Simulation summary

an isolated GaN(0001) slab of 6 cation planes built from the P6_3mc wurtzite phase (2×2 surface unit cell, area 35 Å², 2 Cl⁻ added to the positively charged face and an equal number of H⁺ to the negatively charged face) was studied in LDA on r2SCAN+rVV10 geometries (remark: not checked against measurements; unsure, as the film's gap is nearly or fully closed in r2SCAN+rVV10; includes the effect of the field from its faces' net charge), where its excess energy per surface area (mean of both faces, relative to the crystal and free HCl at 0 K) equals 0.745 J/m², its energy relative to the bulk wurtzite (P63mc) phase and free HCl at 0 K equals 136.1 meV per cation and its energy change from the bare film (per pair of charges put on the faces, taking up HCl, negative if favorable) equals -5.433 eV.

Within LDA on r2SCAN+rVV10 geometries, an isolated slab with 6 metal-atom layers built from bulk P42/nmc HfO₂ in the (001) orientation (indices for (a, b, c) = (3.6, 3.6, 5.2) Å, 1 NH₃(ads) per 25 Å² on each side) (remark: not checked against measurements; the film left that phase as it relaxed, and what it became depends on the search) is found to have an excess energy per surface area (mean of both faces, relative to the crystal and free NH3 at 0 K) of 0.428 J/m² and an energy relative to the bulk monoclinic (P21/c) phase and free NH3 at 0 K of 227.8 meV per cation.

Within r2SCAN+rVV10, a free-standing (111) film of 8 cation layers cut from polar orthorhombic (Pca21) Hf0.5Zr0.5O2 (polar axis c, Hf and Zr in alternate planes, with 4 × (O replaced by 2 F) on each face per 45 Å² cell) (remark: not checked against measurements; includes the effect of the field from its faces' net charge) is found to have an excess energy per surface area (mean of both faces, relative to the crystal and free HF and H2O at 0 K) of -0.859 J/m² and an energy relative to the bulk monoclinic (P21/c) phase and free HF and H2O at 0 K of -113.4 meV per cation.

Within r2SCAN+rVV10, an isolated slab with 8 metal-atom layers built from bulk P42/nmc ZrO₂ in the (112) orientation (3.6 × 3.6 × 5.2 Å cell setting, bare surfaces, lateral lattice parameters relaxed, areas from the unrelaxed slab) (remark: not checked against measurements; the film left that phase as it relaxed, and what it became depends on the search) is found to have an excess energy per surface area (mean of both faces, relative to the crystal) of 1.318 J/m² and an energy relative to the bulk monoclinic (P21/c) phase of 441.1 meV per cation.